ZrSnS3Se in P3m1 by DFT-HSE06 => calculated minimum direct energy gap 1.976 eV
CuAl3 in Cmmm by DFT-PBE => mean atomic volume 15 Å³/atom
MoCo2Ni in Pmm2 by DFT-PBE => mean density of states in a window of roughly ±0.2 eV centred on EF 1.184 states/eV per atom, average band velocity magnitude at EF 2.432 10⁵ m/s, spin polarisation of the electronic states near the Fermi level -20.95 %
Al4P2AsSb in P-42m by DFT-PBEsol => single-crystal elastic constant C13 54.91 GPa, single-crystal elastic constant C33 107.7 GPa, single-crystal elastic constant C44 49.41 GPa, VRH Poisson's ratio 0.274, empirically estimated Vickers hardness 5.835 GPa, vL (polycrystal) 6.141 km/s
zinc-blende GaAs in F-43m by MS2 => VRH Poisson's ratio 0.250, empirically estimated Vickers hardness 6.733 GPa, vL (polycrystal) 5.059 km/s, polycrystalline transverse sound velocity 2.921 km/s, Debye temperature from elastic wave velocities 339.6 K [lab value: Poisson's ratio = 0.23, Knoop hardness = 750 kgf/mm² (300 K), longitudinal speed of sound = 5.15 km/s (acoustic velocity for backward Brillouin scattering), transverse speed of sound = 3.35 km/s (single crystal, 300 K, piezoelectrically active shear mode), Debye temperature = 344 K (cubic)]
FeNa2O3 in Cmc21 by DFT (LDA) => max. atomic spin moment ms 2.320 Bohr magnetons
Pt2MoSi3 in Pmc21, -1% biaxial strain in the (001) plane by DFT-PBEsol => mean density of states in a window of roughly ±0.4 eV centred on EF 0.212 states/eV per atom, ΔE vs. the undeformed cell 3.862 meV per atom, ⟨σ∥⟩ (tension positive) -4.355 GPa
InSc2YN4 in I4/mmm by DFT-r2SCAN => calculated minimum direct energy gap 1.068 eV
CaSrPCl in P4/mmm by DFT-PBE (remark: doubtful: so small a gap may close between the k-points) => calculated band-gap energy 0.1 eV
antifluorite Na2O, +2.4% uniaxial strain along [111], other dimensions held by DFT (LDA) => ΔE vs. the undeformed cell 2.115 meV per atom, uniaxial stress (+ tensile, − compressive) 2.106 GPa
MnF2, sheet by DFT-HSE06 => CBM depth below vacuum 2.9 eV
In2Ga3PSb4 in R3m, -2% biaxial strain in the (10-10) plane by DFT-PBE => ΔE vs. the undeformed cell 6.995 meV per atom, ⟨σ∥⟩ (tension positive) -1.820 GPa
WPtS2Se2 in P3m1 by optB88-vdW (remark: doubtful) => mean density of states in a window of roughly ±0.2 eV centred on EF 0.175 states/eV per atom
InSc4LaN6 in C2/m by rSCAN (remark: doubtful: it includes the strain energy of another functional's geometry) => formation enthalpy -1.6 eV atom⁻¹
zinc-blende ZnS in F-43m, +2.4% shear strain between [001] and [110] by DFT-PBEsol => calculated band-gap energy 2.0 eV [lab value: unstrained ZnS (β, F-43m): band gap = 3.6 eV (0 K)]
InS in Fm-3m, at 1 GPa by DFT-PBE => mean density of states in a window of roughly ±0.2 eV centred on EF 0.502 states/eV per atom
LiBSiS4 in I-4 by SevenNet-l3i5 (machine-learned potential) => bulk modulus B0 43 GPa
PdTi2ZrSi4 in Pm by PET-OMat-S (machine-learned potential) => modulus of rigidity (Hill average) 52.99 GPa, Hill Young's modulus EH 140.5 GPa
SnTeO4 in Cmmm by PET-OMat-S (machine-learned potential) (remark: without LO-TO splitting) => highest phonon wavenumber at q = 0 (without LO–TO splitting) 605 1/cm
Sn2Si4C5Ge in P3m1 by rev-vdW-DF2 => a-axis lattice constant 3.167 angstrom, lattice parameter c 19.32 angstrom, ρ 4.771 g/cm3, average nearest-neighbor distance ⟨dNN⟩ 1.999 angstrom
InScN2 in P3m1 by DFT-PBEsol => average high-frequency dielectric constant 9.577
NiCo5HfGe6 in Cmm2, at 15 GPa by DFT-r2SCAN => calculated band-gap energy 0.0 eV
MgSn2Cd3O6 in P4mm, at 6 GPa by DFT (LDA) (remark: doubtful: the gap is so narrow that the bands may be crossed or inverted) => calculated minimum direct energy gap 0.469 eV
PrTiO2S in P4/mmm by DFT-PBE (remark: not the ground state) => a-axis lattice constant 3.970 angstrom, lattice parameter c 4.809 angstrom, ρ 5.540 g/cm3, average nearest-neighbor distance ⟨dNN⟩ 2.233 angstrom
Co5Ir in Cmmm, -1% uniaxial strain along [100] by DFT-PBEsol => a-axis lattice constant 3.511 angstrom, unit cell dimension b 10.56 angstrom, lattice parameter c 3.564 angstrom, ρ 12.24 g/cm3, average nearest-neighbor distance ⟨dNN⟩ 2.449 angstrom, shortest center-to-vertex distance in the Co coordination polyhedron 2.420 angstrom
Ta2NbSi6 in C222, -1% biaxial strain in the (001) plane by CHGNet 0.3.0 (machine-learned potential) => ΔE vs. the undeformed cell 1.996 meV per atom, ⟨σ∥⟩ (tension positive) -2.147 GPa
SnZnAc2 in Fm-3m, -0.5% biaxial strain in the (001) plane by MACE-MPA-0 (machine-learned potential) => mean atomic volume 32 Å³/atom
SnZnTe2 in R-3m, at 3 GPa by DFT-PBEsol => mean density of states in a window of roughly ±0.2 eV centred on EF 0.323 states/eV per atom, average band velocity magnitude at EF 8.537 10⁵ m/s
Hg5S3Se2 in R3m by Stillinger-Weber (force field) (remark: without LO-TO splitting) => highest phonon wavenumber at q = 0 (without LO–TO splitting) 343 1/cm
orthorhombic VPO4 in Cmcm by DFT-PBEsol (remark: not the ground state) => formation enthalpy -2.3 eV atom⁻¹
SiC in R-3m, +1.6% uniaxial strain along [11-20] by DFT-PBEsol => calculated minimum direct energy gap 1.720 eV [lab value: unstrained SiC (cubic, F-43m): smallest direct gap = 6.0 eV (300 K)]
AlCoRuTa in P4mm, +0.75% biaxial strain in the (001) plane by PET-OMAD-S (machine-learned potential) => mean atomic volume 14 Å³/atom